| Formula | Space group | Theory | Remark | Energy relative to the composition-weighted average of Au$_{2}$InAlS$_{2}$Se$_{2}$ and Ag$_{2}$InAlS$_{2}$Se$_{2}$ in their C2 forms [meV per atom] |
|---|---|---|---|---|
| monoclinic AlInAuAgS$_{2}$Se$_{2}$ | #5 | r²SCANh | doubtful: the cell and its end members may not have kept one structure | 10.22 |